Calculated properties

Calculations on Hf3P2 (space group Pnma, no. 62) with r²SCAN yield a net magnetic moment of 0.00 μB/atom. Calculations on LuSc4N5 (space group R-3m, no. 166) with r²SCAN yield a net magnetic moment of 0.00 μB/atom.